Calculated properties

| Formula | Space group | System | Method | Remark | Result |
|---|---|---|---|---|---|
| rhombohedral BaTiO3 | R3m | Ni on Ba's site | r²SCAN | - | Bader charge on Ni for defect charge state q = +2 1.42 e; Bader charge on Ni for defect charge state q = +1 1.32 e; Bader charge on Ni for defect charge state q = -1 0.79 e |
| Al2SbAs | P-4m2 | Ni on Al's site, an ordered alloy | r2SCAN+rVV10 | this charge state isn't settled | Bader charge on Ni for defect charge state q = +1 0.16 e |
| (110)-oriented NiF2 surface | - | top Ni atom (originally bonded to 5 F) carrying 1 NH3, 1.20 nm² surface cell | r2SCAN+rVV10 | - | atoms-in-molecules (AIM) Bader charge of Ni 1.42 e; total Bader charge of the ligands 0.17 e; outward shift of the Ni atom 0.11 Å; shortest nickel–surface bond length 2.01 Å; number of bonds anchoring the nickel atom to the surface that remain 5 |
| trigonal lithium niobate | - | niobium-site nickel | r²SCAN | this charge state isn't settled | Bader charge on Ni for defect charge state q = +3 1.60 e; Bader charge on Ni for defect charge state q = +2 1.58 e; Bader charge on Ni for defect charge state q = +1 1.58 e; Bader charge on Ni for defect charge state q = -1 1.61 e; Bader charge on Ni for defect charge state q = -2 1.52 e; Bader charge on Ni for defect charge state q = -3 1.37 e |